First-principles data

With optPBE-vdW, we obtain for SrGaSi (space group Pmmm) a formation energy of -0.5 eV atom⁻¹.